## titanium niobium nitride (Ti$_{3}$Nb$_{2}$N$_{4}$) (space group P$\bar{3}$m1, trigonal)
r2SCAN results
formation energy per atom: -1.60 eV/atom

## K2Ba4Sn7Sb2O24 (space group P-1)
r2SCAN results
formation energy per atom: -2.09 eV/atom

## diopside (CaMgO$_{6}$Si$_{2}$)
r2SCAN results
formation energy per atom: -3.19 eV/atom
measured: formation enthalpy = -3202.4 kJ/mol (298 K)

## GeSb$_{2}$Zn (space group P$\bar{4}$2c, tetragonal)
r2SCAN+rVV10 results
formation energy per atom: -0.02 eV/atom

## erbium mercury telluride (Er$_{5}$Hg$_{2}$Te$_{2}$) (space group Cmce, orthorhombic)
r2SCAN+rVV10 results
formation energy per atom: -0.98 eV/atom

## Lu$_{2}$O$_{4}$ (space group Fmmm, orthorhombic)
r2SCAN results
formation energy per atom: -3.00 eV/atom

## KNaPd3PtSe6 (space group P3m1)
r2SCAN+rVV10 results
formation energy per atom: -0.65 eV/atom

## Na2Tl12TiNb6O24 (space group C2/m)
HSE06 results
formation energy per atom: -1.90 eV/atom

## titanium niobium boride (TiNbB$_{4}$) (space group P6/mmm, hexagonal)
PBEsol results
formation energy per atom: -0.97 eV/atom

## gallium vanadium oxide (GaVO$_{4}$) (space group I$\bar{4}$, tetragonal)
r2SCAN results
formation energy per atom: -2.29 eV/atom

## ZrNb7 (space group Im-3m)
r2SCAN results
formation energy per atom: 0.06 eV/atom

## GeMg$_{2}$Se$_{3}$ (space group Imm2, orthorhombic)
r2SCAN+rVV10 results
formation energy per atom: -1.01 eV/atom

## Br$_{7}$Ge$_{2}$Rb$_{3}$ (space group P2$_{1}$/c, monoclinic)
r2SCAN+rVV10 results
formation energy per atom: -1.33 eV/atom

## Zr6RuOs2 (space group I4/mcm)
r2SCAN results
formation energy per atom: -0.40 eV/atom

## cadmium zinc hafnium sulfide (CdZnHfS$_{4}$) (space group Imma, orthorhombic)
r2SCANh results
formation energy per atom: -1.23 eV/atom

## LiAgSe (space group P63/mmc)
r2SCAN+D4 results
formation energy per atom: -0.62 eV/atom

## O′3-Na$_{3}$Ni$_{2}$O$_{6}$Sb
r2SCAN+U results
formation energy per atom: -1.73 eV/atom

## ScC (space group C2/c)
r2SCAN results
formation energy per atom: -0.56 eV/atom

## terbium gallium oxide (Tb$_{4}$Ga$_{2}$O$_{9}$) (space group P2$_{1}$/c, monoclinic)
r2SCAN results
formation energy per atom: -3.28 eV/atom

## ScGaTi4Nb2O16 (space group P2)
r2SCAN results
formation energy per atom: -3.12 eV/atom

## BClS (space group P6$_{3}$mc, hexagonal)
HSE06+D3 results
formation energy per atom: -0.71 eV/atom

## F$_{6}$Na$_{2}$O$_{16}$SiW$_{4}$Zn$_{4}$ (space group C2/m, monoclinic)
r2SCANh results
formation energy per atom: -2.41 eV/atom

## Ga (space group R$\bar{3}$m, rhombohedral), NSP calculation
HSE06 results
formation energy per atom: 0.06 eV/atom

## Y-Ni-Cu compound YNiCu$_{4}$ (space group P$\bar{6}$m2, hexagonal)
r2SCAN results
formation energy per atom: -0.22 eV/atom

## CsKrF3 (space group Cmmm)
r2SCAN results
formation energy per atom: -1.16 eV/atom

## MgCdZnAs2 (space group P21/m)
r2SCAN+rVV10 results
formation energy per atom: -0.37 eV/atom

## As$_{3}$Sc$_{4}$Te (space group R$\bar{3}$m, rhombohedral)
PBEsol results
formation energy per atom: -1.42 eV/atom

## hafnium titanium tantalum nitride (Hf$_{3}$Ti$_{2}$TaN$_{6}$) (space group P6$_{3}$/mmc, hexagonal)
r2SCAN results
formation energy per atom: -1.74 eV/atom

## barium silver fluoride (Ba$_{2}$AgF$_{8}$) (space group Immm, orthorhombic)
r2SCAN results
formation energy per atom: -2.74 eV/atom

## AlOs$_{4}$SiTaTi (space group P4/mmm, tetragonal)
HSE06 results
formation energy per atom: -0.79 eV/atom

## C$_{3}$N$_{6}$Sc$_{2}$ (space group R$\bar{3}$c, rhombohedral)
HSE06 results
formation energy per atom: -0.78 eV/atom

## NaAl(CN2)2 (space group Pnnm)
B3LYP results
formation energy per atom: -0.54 eV/atom